First-principles data

1. Ge(111):H with one H per top Ge, etch step (*Ge)2GeCl2 + Cl(g) → (*Ge)GeCl3 + *Ge• (Cl• breaking the Ge-Ge back bond; once the site has reacted with 1 HCl), lateral cell area of 1.25 nm²: r2SCAN+rVV10 (remark: its electronic state is in doubt) ZPE(TS) − ZPE(IS), with IS the start of the reaction path -0.01 eV